Simulation summary

LDA predicts that Ba2CoAuN (P4/mmm) has a volume of 21.5 Å³/atom.
PBEsol predicts that CoPd2Si6 (P-3m1, no. 164) has a volume of 14.5 Å³/atom.
OFR2 predicts that Ti2Ru (P4/mmm, no. 123) has a volume of 15.1 Å³/atom.
PBEsol predicts that NdFeSi3 (Fmm2, no. 42) has a volume of 15.7 Å³/atom.